First-principles data

We ran PBEsol on trigonal CaBSbO<sub>5</sub> [P3<sub>1</sub>21] (remark: doubtful) and found that its hole effective mass (harmonic mean over directions) is 1.728 mₑ.

We ran PBEsol on trigonal Pb<sub>5</sub>HgSe<sub>3</sub>Te<sub>3</sub> [P3m1] and found that its hole effective mass (harmonic mean over directions) is 0.349 mₑ.

We ran r²SCAN on orthorhombic TiGeO<sub>4</sub> [Cmmm] and found that its hole effective mass (harmonic mean over directions) is 1.673 mₑ.

When orthorhombic MgSnZn<sub>2</sub>O<sub>4</sub> [Pmm2] is calculated with r²SCAN (remark: doubtful), the hole effective mass (harmonic mean over directions) is 1.062 mₑ.

We ran r2SCAN+D3(BJ) on tetragonal Li<sub>3</sub>BiSe<sub>4</sub> [I-42m] and found that its hole effective mass (harmonic mean over directions) is 0.493 mₑ.

We ran GLLB-SC on monoclinic hafnium trisulphide (HfS<sub>3</sub>) [P2<sub>1</sub>/m] and found that its hole effective mass (harmonic mean over directions) is 0.968 mₑ.

We ran r2SCAN+rVV10 on monoclinic GeH<sub>3</sub>BCl<sub>5</sub>PSn [P2<sub>1</sub>/m] (at 1 GPa) (remark: doubtful) and found that its hole effective mass (harmonic mean over directions) is 2.254 mₑ.

When monoclinic AgGaSeSO<sub>8</sub> [C2/m] (C2/m order with 100% unlike pairs) is calculated with PBEsol (remark: doubtful), the hole effective mass (harmonic mean over directions) is 4.872 mₑ.